Simulation summary

GGA-PBEsol run on cubic YHg in Pm-3m, no. 221, (110)-oriented surface, film thickness 7.8 Å finished: work function Φ = 3.76 eV
RPBE run on C40 NbSi2, (0001)-oriented surface, film thickness 8.8 Å finished: work function Φ = 3.89 eV [experiment: NbSi2 (P6222): work function 4.2 eV]